DFT results

We ran HSE06 on r²SCAN geometries on an O atom (bonded to 2 In and 1 Ga; 2.99 Å from the defect) at an O vacancy holding one H (charge -1; as H on metal; the missing O was bonded to 2 In and 1 Zn; nearest metals Zn at 1.8 Å, In at 2.3 Å, In at 2.3 Å, Ga at 3.2 Å and Ga at 3.7 Å) in amorphous InGaZnO4 of low density (4.75 g/cm³) (remark: such values missed their lab check; a learned potential made the glass; metals trap two of the electrons, and in HSE06 such forms are almost never as stable as charge +1) and found that its C_Q(¹⁷O) is 5.76 MHz.